Task: estimate the r2SCAN+rVV10//rev-vdW-DF2 result for SiH4* → SiH3* + H* on Mo(321) already carrying 10.8 × 10¹⁴ F adatoms/cm² (supercell area of 1.11 nm²) (remark: the same calculation in rev-vdW-DF2 missed its lab check on clean surfaces' barriers; the saddle has no imaginary mode on a rigid slab; the layer rearranges into a higher form than its reference, and a lower one may exist; the clean surface's value is doubtful).
Answer: energy of the transition state less that on the clean surface, both relative to the gas 1.78 eV

Task: estimate the rev-vdW-DF2 result for the reaction Ru(CH2CHCHCH2)(PhEt)* → Ru(CH2CHCHCH2)* + PhEt* on Ru(0001) precovered with 0.6 PhEt per nm² (1.59 nm² cell, PhEt: ethylbenzene) (remark: this method missed its lab check on clean surfaces' barriers; the clean surface was searched harder than the layer; the top lies below the separated reactants or products).
Answer: energy of the transition state less that on the clean surface, both relative to the gas 0.09 eV

Task: estimate the r2SCAN+rVV10//rev-vdW-DF2 result for the reaction Rh(CH2CHCH2)(CO)2* + O* → Rh(CH2CHCH)(CO)2* + OH* on Rh(211) precovered with 7.5 O per nm² (1.07 nm² cell) (remark: the same calculation in rev-vdW-DF2 missed its lab check on clean surfaces' barriers; the layer rearranges into a higher form than its reference, and a lower one may exist; the slab's lower magnetic state isn't used; it binds differently on the clean surface).
Answer: energy of the transition state less that on the clean surface, both relative to the gas 2.53 eV

Task: estimate the r2SCAN+rVV10//rev-vdW-DF2 result for the reaction Ni(CH2CHCH2)(Cp)* → Ni(CH2CHCH)(Cp)* + H* on Ni-terminated δ-Ni2Si(100) (axes b < a < c) precovered with 2.9 N(CH3)2 per nm² (supercell area of 1.05 nm²) (remark: the same calculation in rev-vdW-DF2 missed its lab check on clean surfaces' barriers; the surface itself rearranges; the layer rearranges into a higher form than its reference, and a lower one may exist; it binds differently on the clean surface).
Answer: energy of the transition state less that on the clean surface, both relative to the gas 2.26 eV